revPBE run on TaW2 (P-3m1), (10-10) surface, 3.9 Å film finished: WF = 4.24 eV
PET-OMat-S (machine-learned potential) run on Li4RhH4 (I4/m, no. 87), neutral vacant rhodium site, 36-atom cell, from the pure elements finished: energy of formation = 1.51 eV
PBE run on AlGaMgO4 (R3m), (11-20) surface, 7.9 Å film finished: surface formation energy = 0.89 J m⁻²
PET-OMAD-S (machine-learned potential) run on Si5GeAs3P3, freestanding sheet finished: formation energy from the elements = -0.07 eV per atom
HSE06@PBE run on Si3Ge (Imm2), (010) surface, 6.4 Å film, hydrogen-capped finished: theoretical bandgap energy = 1.55 eV
PBEsol run on Ni2AuSn(110) slab (Fm-3m, no. 225), 4.3 Å film finished: theoretical bandgap energy = 0.00 eV
PBE run on orthorhombic TiNiSi (Pnma), (100) surface, 12.2 Å film finished: electronic DOS in a window of about ±0.2 eV centered on the Fermi energy = 0.563 states/eV per atom
PBE run on TaVC(11-20) slab (P3m1, no. 156), 7.6 Å film finished: surface formation energy = 3.31 J m⁻²
PBE+D3(BJ) run on InGaSe2 (P-3m1) finished: cell volume per atom = 26.9 Å3/atom
HSE06@PBE run on zinc-blende ZnS (F-43m), (110) surface, 13.3 Å film finished: theoretical Eg (direct) = 3.564 eV; vs expt.: bulk ZnS (zincblende, F-43m): band gap 3.8 eV (direct)
PBEsol run on WMoP3As (Cm), neutral Mo vacancy, 36-atom cell finished: mean radial displacement of the defect's first coordination shell (positive outward) = -0.053 angstrom, largest displacement of a host atom = 0.178 angstrom
r²SCAN run on Ni2TlSe2(101) slab (I4/mmm, no. 139), 7.3 Å film finished: electronic DOS in a window of about ±0.2 eV centered on the Fermi energy = 0.947 states/eV per atom